[SevenNet-0+D3(BJ) (machine-learned potential)] monoclinic gallium aluminum oxide (GaAlO3) in Cm: formation energy = -2.53 eV/atom
[GGA-PBE] hcp Ru in P63/mmc, (10-10) surface, 14.0 Å film: work function = 4.79 eV [lab value: work function = 4.6 eV (single crystal, (10-10) face, recommended from several methods)]
[DFT-LDA] rutile titania: calculated band gap = 1.74 eV [lab value: band gap = 3.0 eV (rutile, direct)]
[GGA-PBE] orthorhombic iridium monosilicide, (001) facet, 12.5 Å film: density of states within about 0.2 eV of the Fermi level = 0.452 states/eV per atom